Calculated properties

Q: What does collision-limit rate theory on ωB97M-V//ωB97X-D3(BJ) give for the gas-phase proton-transfer reaction YCl₃ + HI → YCl₂I + HCl (remark: this method missed its lab check on rates; no saddle was found, and the real rate may be far lower)?
A: The decadic logarithm of an upper limit on the probability that a collision results in reaction at 100 °C in the high-pressure limit is -0.9, the decadic logarithm of an upper limit on the probability that a collision results in reaction at 200 °C in the high-pressure limit is -0.7, the decadic logarithm of an upper limit on the probability that a collision results in reaction at 300 °C in the high-pressure limit is -0.6 and the decadic logarithm of an upper limit on the probability that a collision results in reaction at 400 °C in the high-pressure limit is -0.5.

Task: estimate the PBEsol ΔSCF on r2SCAN+rVV10 geometries result for a surface Hf atom (bonded to 5 O and F, and to F of the adsorbate; 3.2 Å below the adsorbate-free surface's top heavy atom) beside reacted HF (split into F (on Hf) and H (on O)) on amorphous HfO₂ bearing 6.7 fluorine atoms per square nanometer (adsorbate coverage of 0.84 per nm²) (remark: its lab check passed, but had no case like this; one small patch, and a learned potential made the glass; the surface is metastable, as it has a lower form; its calibration, in a metal, may not carry over; other products may be lower; less sure for a transition metal in a compound).
Answer: Hf 4f7/2 BE (vs. E_vac of the adsorbate-free surface, one-point calibration to experiment) 22.02 eV